DFT results

With DFT-PBEsol, we obtain for BaIn2TeSe3 (C2) (-1% biaxial strain in the (100) plane) a volume of 31.4 Å³/atom. Calculations on SrLa₃Al₈ (P3m1) with DFT-r2SCAN yield a volume of 22.7 Å³/atom. With DFT (LDA), we obtain for chalcopyrite BeSiP₂ a volume of 16.2 Å³/atom. With AM05, we obtain for BaCaBeSb₂ (Cmc2₁) a volume of 29.2 Å³/atom.